Simulation summary

When the Mo Σ5(310) grain boundary with substitutional S at the loose site in a 3-fold supercell is calculated with PET-MAD (a learned potential), the segregation energy per defect is -1.34 eV, the boundary energy is 1.19 J/m² and the excess volume is 0.487 Å.

We ran r²SCAN (VASP, on a learned potential's structure, cutoff ev: 450, mesh ang: 32, semicore: True) on the O-doped Rh Σ27(115) grain boundary (interstitial site 1) and found that its segregation energy per defect is -1.67 eV and its boundary energy is -0.0100 J/m².

When a Σ17(410) grain boundary in Mo with O in hole 1 is calculated with r²SCAN, the segregation energy per defect is -3.23 eV, the boundary energy is 0.9 J/m², the excess volume is 0.369 Å and the specific resistance is 0.963 fΩ m².

We ran PET-MAD (a learned potential, grain ang: 18, relaxed ang: 12) on the Cu Σ5(210) GB with interstitial S (site 1) in a 2× supercell and found that its segregation energy per defect is -0.81 eV and its excess volume is 0.786 Å.

When a Σ = 3 (112) boundary in tungsten with P_W at the site of small free volume is calculated with r²SCAN (VASP, on a learned potential's structure, cutoff ev: 450, mesh ang: 32, semicore: True), the segregation energy per defect is -0.9 eV and the boundary energy is -0.32 J/m².

When a Σ3(111) grain boundary in Co with substitutional N at the tight site (4-fold supercell) is calculated with r²SCAN (our DFT code, grain ang: 14, mesh ang: 32, relaxed ang: 9), the segregation energy per defect is 0.9 eV and the boundary energy is 0.83 J/m².

We ran r²SCAN (our DFT code, on a learned potential's structure, mesh ang: 32) on a Σ5(310) grain boundary in Cu, second form, with C in hole 2 and found that its segregation energy per defect is -0.21 eV.

When the Cu Σ11(113) GB in a 3× cell co-doped with C (interstitial site 1 plus loose substitutional site) and S (tight substitutional site) is calculated with r²SCAN (VASP, on a learned potential's structure, coarse mesh), the segregation energy per defect is -0.68 eV.

When a Σ5(210) grain boundary in Ir with P in hole 1 is calculated with r²SCAN, the segregation energy per defect is -2.42 eV, the boundary energy is -0.72 J/m², the excess volume is 0.844 Å and the specific resistance is 0.632 fΩ m².

When a Σ5(310) boundary in Cu with co-segregated S (interstitial position 1) and O (open substitutional position) is calculated with r²SCAN, the segregation energy per defect is -1.00 eV, the boundary energy is -0.62 J/m², the excess volume is 1.50 Å and the specific resistance is 1.723 fΩ m².

When a (21-30) grain boundary in Ru, second form, with C in hole 1 is calculated with r²SCAN (our DFT code, on a learned potential's structure, coarse mesh, cutoff ev: 650), the segregation energy per defect is -1.28 eV.

When a Σ9(114) grain boundary in W with O in hole 1 is calculated with r²SCAN (our DFT code, on a learned potential's structure, coarse mesh), the segregation energy per defect is -2.23 eV and the boundary energy is 0.96 J/m².

When a Σ5(210) grain boundary in Cu with O in hole 1, in a 2-fold cell is calculated with r²SCAN, the segregation energy per defect is -1.17 eV, the boundary energy is 0.35 J/m², the excess volume is 0.550 Å and the specific resistance is 0.614 fΩ m².

We ran r²SCAN on a Σ3(112) boundary in molybdenum with one atom removed from the tightest site per 4-fold cell and found that its segregation energy per defect is -0.534 eV, its boundary energy is 1.499 J/m² and its excess volume is 0.297 Å.

When the Ru (11-23) GB (model 2) with two vacancies (one at the open lattice site, one at the tight lattice site) is calculated with r²SCAN (our DFT code, on a learned potential's structure, mesh ang: 32), the segregation energy per defect is -1.61 eV and the boundary energy is 3.558 J/m².

When the Σ11(113) boundary of rhodium with P solute in interstice 1 is calculated with r²SCAN (VASP, on a learned potential's structure, cutoff ev: 450, mesh ang: 32, semicore: True), the segregation energy per defect is -0.92 eV and the boundary energy is -0.75 J/m².